{"compound": "NbAl3", "space_group": "R-3m", "method": "PET-OMAD-S (machine-learned potential)", "volume per atom [Å³ per atom]": 16}
{"compound": "MnNi3Ga2", "space_group": "No. 164", "method": "SevenNet-0 (machine-learned potential)", "K_0 [GPa]": 145}
{"compound": "BaPdGaSi2", "space_group": "I4mm", "method": "LAK", "formation enthalpy [eV atom⁻¹]": -0.4}
{"compound": "NiAs-type chromium monoselenide", "space_group": "No. 194", "method": "DFT-HSE06", "remark": "not the ground state", "magnetic moment [μB per atom]": 2.0}
{"compound": "La6MoO12", "space_group": "No. 148", "system": "at p = 8 GPa", "method": "DFT-r2SCAN", "unit-cell parameter a [Å]": 10.11, "lattice constant c [Å]": 9.754, "ρ [g/cm3]": 6.466, "mean NN distance [Å]": 2.161, "minimum distance from Mo to its nearest neighbors [Å]": 1.931, "d_max from Mo to its first coordination shell [Å]": 1.931}
{"compound": "AlB4P3As2", "space_group": "No. 160", "system": "at p = 6 GPa", "method": "DFT-r2SCAN", "volume per atom [Å³ per atom]": 14}
{"compound": "MgZn5S3Te3", "space_group": "P3m1", "method": "DFT-PBEsol", "remark": "without LO-TO splitting", "highest-frequency Γ mode without LO–TO splitting [cm^-1]": 379}
{"compound": "NbTiC", "space_group": "No. 129", "method": "WC", "remark": "doubtful: it includes the strain energy of another functional's geometry", "formation enthalpy [eV atom⁻¹]": -0.5}
{"compound": "Ti2CoSi", "space_group": "No. 216", "system": "same cell size and shape as Ti2CoGa", "method": "DFT-PBEsol", "lowest Γ-point phonon frequency excluding acoustic modes (imaginary reported as negative) [cm^-1]": 190.4}
{"compound": "V5Mo3", "space_group": "No. 65", "method": "DFT-r2SCAN", "electron-phonon mass enhancement parameter λ": 0.597, "average distance an electron travels between collisions at 300 K [nm]": 4.636}
{"compound": "TiGeO4", "space_group": "No. 65", "method": "DSH", "calculated direct gap E_g,dir [eV]": 3.736}
{"compound": "ScBiSb2Se2Te4", "space_group": "No. 6", "system": "+0.5% equibiaxial strain in (010)", "method": "rMS-RPBEl", "calculated VBM–CBM gap [eV]": 0.6}
{"compound": "Zr2MoAu", "space_group": "No. 123", "method": "DFT-r2SCAN", "electrical resistivity at 300 K [uOhm cm]": 28}
{"compound": "KFeF6", "space_group": "No. 166", "method": "DFT-HSE06", "largest local magnetic moment (spin contribution) [Bohr magnetons]": 2.619}
{"compound": "Y4N2Br3Cl3", "space_group": "No. 8", "method": "DFT-PBEsol", "K_0 [GPa]": 21}
{"compound": "LiTlZrF6", "space_group": "No. 149", "method": "DFT-r2SCAN", "lowest Γ-point phonon frequency excluding acoustic modes (imaginary reported as negative) [cm^-1]": 49.18}